Calculated properties

Formula & Symmetry & Case & Theory & Remark & Result & experiment \\
\hline
tetragonal SnNbF6 (tin niobium fluoride) & I4/m & - & r2SCAN+rVV10 & - & heat of formation -2.89 eV atom⁻¹ & - \\
Bi4O5S & Pcc2 & - & r2SCAN+rVV10 & - & heat of formation -1.21 eV atom⁻¹ & - \\
tetragonal aluminum azide (Al(N3)3) & I-4 & - & r²SCAN & - & magnetic moment 0.00 μB/atom & - \\
monoclinic TaMoO (tantalum molybdenum oxide) & P2_1 & - & r²SCAN & - & heat of formation -1.44 eV atom⁻¹ & - \\
tetragonal vanadium monotelluride (VTe) & P4/nmm & - & r2SCAN+rVV10 & - & magnetic moment 0.00 μB/atom & - \\
CaGe2Br6 & P-31m & - & r²SCAN & - & bulk modulus B0 31 GPa & - \\
trigonal ZnCu2FeCa2As4 & P3m1 & - & r²SCAN & - & rigidity modulus 33 GPa; elastic modulus 85 GPa & - \\
alpha-Zr & P63/mmc & - & r²SCAN & - & density 6.45 g cm⁻³; energy relative to competing phases 12 meV per atom; atomisation energy per atom 5.68 eV atom⁻¹; Fermi-level density of states 0.76 per eV per atom & density 6.5 g/cm³ (α, hcp, 298 K), cohesive energy 141.6 kcal/mol (α, standard sublimation enthalpy) \\
trigonal CaAs2O6 & P-31m & - & derived from diffusion Monte Carlo on cohesion (with LDA's fixed nodes) and from the RPA on formation and cohesion (on r2SCAN's orbitals) & - & RPA underestimation of the cohesive energy 0.24 eV atom⁻¹ & - \\
GeAs2Se5 & C2 & - & r2SCAN+rVV10 & - & cell volume per atom 26.3 A^3/atom & - \\
YFe2B2 & I4/mmm & - & GGA-PBEsol & - & heat of formation -0.49 eV atom⁻¹ & - \\
tetragonal Al8Pd2NiCoFe4 & P4/mmm & - & r2SCAN+rVV10 & - & heat of formation -0.47 eV atom⁻¹ & - \\
TiBe & Pm-3m & (111) surface & r²SCAN & - & WF 3.93 eV & - \\
monoclinic MgSrPF & C2/m & - & r²SCAN & - & magnetic moment 0.00 μB/atom & - \\
Sm4EuNi3C & Cmcm & - & r²SCAN & - & Fermi-level density of states 0.58 per eV per atom & - \\
Hg3Bi2P4 & Pm & - & r2SCAN+rVV10 & - & density 8.53 g cm⁻³; energy relative to competing phases 23 meV per atom; atomisation energy per atom 2.37 eV atom⁻¹; Fermi-level density of states 0.21 per eV per atom & - \\
rhombohedral Sr3Ge10 (strontium germanide) & R-3m & - & r2SCAN+rVV10 & - & magnetic moment 0.00 μB/atom & - \\
cubic intermetallic NbPdZn2 & Fm-3m & - & r²SCAN & - & magnetic moment 0.00 μB/atom & - \\
triclinic phosphorus pentaselenide (P2Se5) & P-1 & no spin & r2SCAN+rVV10 & - & theoretical smallest valence-to-conduction band separation at the same k-point 1.25 eV & - \\
monoclinic GdIn3O6 (gadolinium indium oxide) & C2 & - & r²SCAN & the magnetic order is undecided & maximum atomic magnetic moment μ_max 6.83 Bohr magnetons; net magnetization 0.15 T; magnetic energy difference ΔE = E_other − EFM (lowest-energy other order) -3 meV per magnetic atom & - \\
rhombohedral Mg5B4 (magnesium boride) & R-3m & - & r²SCAN & - & heat of formation -0.11 eV atom⁻¹ & - \\
Hf3WN6 & P1 & - & r²SCAN & - & density 10.85 g cm⁻³; energy relative to competing phases 8 meV per atom; atomisation energy per atom 7.05 eV atom⁻¹ & - \\
Co2NiIn7 & I4/mmm & - & r²SCAN & - & heat of formation -0.04 eV atom⁻¹ & - \\
orthorhombic iron digermanide (FeGe2) & Pmmm & - & r²SCAN & - & cell volume per atom 15.3 A^3/atom & - \\